We ran r²SCAN on TiAl12 (Im-3, cubic) and found that its near-Fermi-level density of states (DOS, window half-width ≈ 0.4 eV) is 0.511 states/eV per atom.